We ran r2SCAN+rVV10 on CdP2 (cadmium phosphide) (space group I4_122) and found that its enthalpy of formation is -0.2 eV atom⁻¹.